Calculated properties

(0001) surface of α-quartz SiO2 bearing 9.7 geminal silanols per nm², band of the O-H stretch of hydrogen-bonded OH bonded to Si (the higher in wavenumber of 2 such; one mode per cell) at the reacting site before the step O-H* + SiMe3(NMe2) → O-SiMe3* + HNMe2, 1.4 nm² cell; r2SCAN+rVV10 (remark: not checked against measurements); absolute IR intensity A per cell (E-field perpendicular to the surface): 0.0 km/mol